First-principles data

ZrV$_{2}$S (space group Cmcm) by PET-OMat-S (machine-learned potential) (remark: without LO-TO splitting) → highest optical phonon frequency at Γ 409 cm^-1
Sc$_{3}$BiS$_{2}$ (space group Immm) by PET-OMAD-S (machine-learned potential) (remark: without LO-TO splitting) → highest optical phonon frequency at Γ 322 cm^-1